DFT results

Calculations on V3Ru2Fe2 (space group R-3m) with SevenNet-0 (machine-learned potential) yield a formation enthalpy of -0.26 eV atom⁻¹. Calculations on La5Si2O12 (space group C2/m) with HSE06 yield a density of states within about 0.4 eV of the Fermi energy of 0.331 states/eV per atom. With PBEsol, we obtain for neutral Y on the Mg site (YMg) (site 2 of 2) in Mg6YTi (space group P4/mmm) (32-atom host supercell, chemical potentials taken from the elemental phases) a formation enthalpy of 0.24 eV. Calculations on Ni3CuAl2 (space group P4/mmm) with PBEsol+DMFT yield a largest long-lived d-shell local moment in the paramagnetic state of 0.053 μ_B, a largest instantaneous d-shell moment m_inst of 0.950 μ_B and a quasiparticle mass enhancement factor m*/mb of 1.243. With r2SCAN+rVV10, we obtain for 6H-BaFeO3 a density of states within about 0.4 eV of the Fermi energy of 0.232 states/eV per atom, a spin polarisation near the Fermi level of -90.76 % and a max. atomic spin moment ms of 3.768 μ_B. Calculations on Ca4Cu2S3O3 (space group C2) with r2SCAN yield a mean O NN distance of 1.902 angstrom and a mean S NN distance of 2.196 angstrom. With HSE06, we obtain for a neutral Cl vacancy (site 2 of 2) in Fr2AsCl5 (space group I4mm) (32-atom cell) a computed energy gap between occupied and unoccupied states of 2.114 eV, a total spin magnetic moment of the cell of 1 μ_B and a max. atomic spin moment ms of 0.403 μ_B. Calculations on Ta3NbSeS11 (space group Pm) with r2SCAN+D3(BJ) yield a density of states within about 0.4 eV of the Fermi energy of 0.208 states/eV per atom and a mixing energy relative to Ta4SeS11 and Nb4SeS11 in the Pm structure of -0.191 meV per atom. With mBEEF, we obtain for Pt2Te (space group P63/mmc) a computed bandgap of 0.00 eV. With r2SCAN+D3(BJ)-ATM, we obtain for the (001) CuBiO3 surface (space group P21/c) (thickness t = 4.2 Å) a γ_surf of 0.49 J m⁻². With PBEsol, we obtain for the (100) surface of SmCoGe (space group Pnma) (3.6 Å film) (remark: doubtful) a work function of 3.14 eV. With r2SCAN+D3(BJ), we obtain for a neutral S-site vacancy (VS) (site 3 of 4) in Pt4S4Se3Te (space group Pm) (24-atom host supercell) a mean radial shift ⟨Δr⟩ of the defect's first neighbours (negative if inward) of 0.092 angstrom and a maximum change in position of a host atom of 0.194 angstrom. Calculations on the (11-20) BaBePH surface (space group P3m1) (thickness t = 6.0 Å) with PBEsol yield a computed bandgap of 0.93 eV. Calculations on As incorporated on the Ni sublattice (AsNi) (site 2 of 2) in La4Ni3O8 (space group I4/mmm) (sublattice concentration 1/6) with r2SCAN yield a density of states within about 0.4 eV of the Fermi energy of 0.147 states/eV per atom, a spin polarisation near the Fermi level of -8.75 %, a total spin magnetic moment of the cell of 4.646 μ_B and a max. atomic spin moment ms of 1.127 μ_B. Calculations on a neutral Br-site vacancy (VBr) in CsSrBr3 (space group R-3) (30-atom host supercell) with r2SCAN yield a total spin magnetic moment of the cell of 1 μ_B and a max. atomic spin moment ms of 0.039 μ_B. With PBEsol, we obtain for the (010) Fr2Zn2Te3 surface (space group C2/m) (thickness t = 6.7 Å) (remark: doubtful: the cell's symmetry or starting geometry may have kept it from a lower structure) a γ_surf of 0.18 J m⁻². With r2SCAN, we obtain for YSc3Al3N7 (space group Cm) a lattice constant a of 10.26 angstrom, a unit-cell parameter b of 3.084 angstrom and a cell length c of 9.502 angstrom. Calculations on Pt2Zn4AlSi (space group P-6m2) with HSE06 yield a density of states within about 0.2 eV of the Fermi energy of 0.124 states/eV per atom. With HSE06, we obtain for neutral Ge on the Ni site (GeNi) (13-fold site) in Ni2Ge (space group P-62m) (27-atom simulation cell, Ge-rich chemical potentials) (remark: doubtful: it includes the strain energy of another functional's geometry) a formation enthalpy of 0.69 eV. With HSE06, we obtain for the (110) Pd4AuZn5 surface (space group P4/mmm) (thickness t = 8.1 Å) (remark: doubtful: it includes the strain energy of another functional's geometry) a γ_surf of 1.27 J m⁻². With MEAM (force field), we obtain for FeCo3Ni3 (space group P63/m) a volume per atom of 11.2 Å^3/atom. With PBEsol, we obtain for Cs3Ag2Cl3Br2 (space group I4/mmm) a CBM effective mass of 0.30 mₑ. With SevenNet-0 (machine-learned potential), we obtain for neutral C at an interstitial site (C_i) in Ir7Ga (space group Fm-3m) (32-atom simulation cell, Ga-rich chemical potentials) a formation enthalpy of 1.85 eV. With r2SCAN, we obtain for CoNiP (space group P4/nmm) a lattice constant a of 3.359 angstrom, a cell length c of 5.671 angstrom, a calculated density of 7.715 g cm⁻³, a mean NN distance of 2.144 angstrom and a Ni–neighbour distance averaged over the 8 closest atoms of 2.309 angstrom. With LDA, we obtain for V6Cr5Al (space group C2/m) a density of states within about 0.4 eV of the Fermi energy of 0.919 states/eV per atom. Calculations on Cs2SnF6 (space group Fm-3m) with PBEsol yield a C44 of 5.51 GPa and a polycrystalline Poisson's ratio ν (Hill average) of 0.324. With LDA, we obtain for a neutral Ti-site vacancy (VTi) in Ti6Sn2O (space group P-3m1) (27-atom host supercell, chemical potentials taken from the elemental phases) (remark: doubtful: it includes the strain energy of another functional's geometry) a formation enthalpy of 1.88 eV. With PBEsol, we obtain for the (001) surface of NbGaF6 (space group Fm-3m) (4.5 Å film) a VBM depth below vacuum of 8.24 eV. Calculations on the (100) surface of MgNb2Ir2 (space group P4/mbm) (7.6 Å film) with r2SCAN yield a work function of 4.19 eV. Calculations on Cd substituting for Ca in CaPtF6 (space group R-3) (1 in 4) with HSE06 yield a substitution energy E_sub of 5.44 eV. With r2SCAN+D3(BJ), we obtain for Hf2VSnS8 (space group P2/m) a lattice constant a of 8.434 angstrom, a unit-cell parameter b of 3.593 angstrom, a cell length c of 8.577 angstrom, a calculated density of 5.009 g cm⁻³, a mean NN distance of 2.462 angstrom and a conventional-cell β of 92.89 degrees. Calculations on NbSiC2 (space group Pmn21) with HSE06 (remark: doubtful: it includes the strain energy of another functional's geometry) yield a formation enthalpy of 0.09 eV atom⁻¹.